(001) η-Ta<sub>2</sub>N<sub>3</sub> surface, Ta-terminated, with N beneath by DFT-r2SCAN → Ta surface-atom displacement along the outward normal, referenced to the slab center -0.75 angstrom
triclinic Ba2ZnB6O12(-113) (P-1), top layer O, then O and O by DFT-r2SCAN → O surface-atom displacement along the outward normal, referenced to the slab center -0.11 angstrom
Sc2CrF8 (C2/m), (111) surface, ending in F over F and F by r²SCAN+U → F surface-atom displacement along the outward normal, referenced to the slab center -0.23 angstrom
(10-11) β-WSi<sub>2</sub> surface, terminated by a half layer of Si, with Si beneath by DFT-r2SCAN → Si surface-atom displacement along the outward normal, referenced to the slab center -0.09 angstrom
TlGaTe2 (I4/mcm), (110) surface, ending in half a plane of Tl over Te by r²SCAN+rVV10 → Tl surface-atom displacement along the outward normal, referenced to the slab center -0.37 angstrom
(100) melilite-type Na<sub>2</sub>ZnV<sub>2</sub>O<sub>7</sub> surface, NaO-terminated, with VO beneath by DFT-r2SCAN → O surface-atom displacement along the outward normal, referenced to the slab center -0.11 angstrom, Na surface-atom displacement along the outward normal, referenced to the slab center -0.16 angstrom
hexagonal Sc3In (P63/mmc), (0001) surface, ending in Sc3In over Sc3In by DFT-r2SCAN → Sc surface-atom displacement along the outward normal, referenced to the slab center -0.04 angstrom, In surface-atom displacement along the outward normal, referenced to the slab center -0.06 angstrom
(100) orthorhombic CaNiGa<sub>4</sub> surface (No. 63), CaNiGa<sub>4</sub>-terminated, with CaNiGa<sub>4</sub> beneath by DFT-r2SCAN → Ca surface-atom displacement along the outward normal, referenced to the slab center 0.15 angstrom, Ni surface-atom displacement along the outward normal, referenced to the slab center -0.07 angstrom
(100) monoclinic CuP<sub>2</sub> surface (No. 14), Cu-terminated, with P beneath by DFT-r2SCAN → Cu surface-atom displacement along the outward normal, referenced to the slab center -0.28 angstrom
(20-1) monoclinic SrLaO surface (No. 12), O-terminated, with La beneath by r²SCAN+rVV10 → O surface-atom displacement along the outward normal, referenced to the slab center -0.04 angstrom
(001) orthorhombic Y<sub>2</sub>S<sub>3</sub> surface (No. 62), Y-terminated, with S beneath by DFT-r2SCAN → Y surface-atom displacement along the outward normal, referenced to the slab center -0.67 angstrom
(102) tetragonal AgGaS<sub>2</sub> surface, S-terminated, with Ag<sub>2</sub>Ga<sub>2</sub>S<sub>2</sub> beneath by DFT-r2SCAN → S surface-atom displacement along the outward normal, referenced to the slab center 0.34 angstrom
(10-11) rhombohedral Y<sub>3</sub>InO<sub>6</sub> surface (No. 148), terminated by a half layer of In, with YO beneath by DFT-r2SCAN → In surface-atom displacement along the outward normal, referenced to the slab center -0.47 angstrom
(010) orthorhombic CuPtPSe<sub>2</sub> surface (No. 36), Cu-terminated, with Se beneath by DFT-r2SCAN → Cu surface-atom displacement along the outward normal, referenced to the slab center -0.42 angstrom
(01-12) rhombohedral CoZrF<sub>6</sub> surface (No. 166), terminated by a half layer of F, with CoZrF<sub>4</sub> beneath by r²SCAN+U → F surface-atom displacement along the outward normal, referenced to the slab center 0.01 angstrom
(101) tetragonal ZrGa surface (No. 141), Zr-terminated, with Ga and Zr beneath by DFT-r2SCAN → Zr surface-atom displacement along the outward normal, referenced to the slab center -0.32 angstrom